Computed values

Compound, Space group, Case, Theory, Remark, Result
K₃MgCoBiO₆, C2, -, PBEsol+SOC, -, density of electronic states g(E) within roughly 0.4 eV on either side of the Fermi level 0.282 states/eV per atom; largest on-site spin moment 2.579 Bohr magnetons; max. abs. orbital moment on a single atom 0.254 Bohr magnetons
LaPdSb, F4̄3m, -, r2SCAN, -, calculated minimum direct band gap 1.071 eV
hexagonal Sb2Te, P-3m1, +3% biaxial strain in the (0001) plane, HISS+SOC, doubtful, calculated E_gap 0.21 eV
MgHgZn₂Te₃Se, Cm, -, r2SCAN, -, average electron effective mass 0.12 m₀